DFT results

According to r2SCAN on HSE06 geometries, F(i)-P(Si) in 4H-SiC (4H polytype, charge +1, spin 1/2, on the quasi-cubic site of Si, about C1 symmetry, nucleus: Si with 4 C at 1.86 to 1.90 Å, 1.9 Å from the atom with the most spin) (remark: this charge is never the stable one; the isotropic part lacks core polarization) has an A_iso(²⁹Si) of 13.6 MHz and an anisotropic ²⁹Si hyperfine constant b (A∥ = a + 2b) of 0.90 MHz.
At the DD-PBE0 on HSE06 geometries level, B on Si's site next to interstitial Ni in diamond cubic Si (Fd-3m) (charge 0, spin 1/2, about Cs symmetry, nucleus: Si with 4 Si at 2.36 to 2.44 Å and 1 Ni at 2.44 Å, 2.44 Å from the atom with the most spin, mean of 2 alike) (remark: another electronic state than HSE06's; the isotropic part lacks core polarization) shows an A_iso(²⁹Si) of -5.40 MHz and an anisotropic ²⁹Si hyperfine constant b (A∥ = a + 2b) of -5.11 MHz.
At the HSE06 level, P on Si's site next to Ti on Si's site in beta-Si3N4 (P63/m) (charge 0, spin 1/2, about C1 symmetry, nucleus: Si with 4 N at 1.68 to 1.76 Å, 2.99 Å from the atom with the most spin) (remark: the isotropic part lacks core polarization) shows an A_iso(²⁹Si) of -12.2 MHz and an anisotropic ²⁹Si hyperfine constant b (A∥ = a + 2b) of 0.49 MHz.